DFT results

Compound & Space group & Functional & Calculated smallest direct gap including spin–orbit coupling (SOC) [eV] \\
\hline
orthorhombic NTe3Y3 & Pnma & r2SCAN+rVV10 & 0.75 \\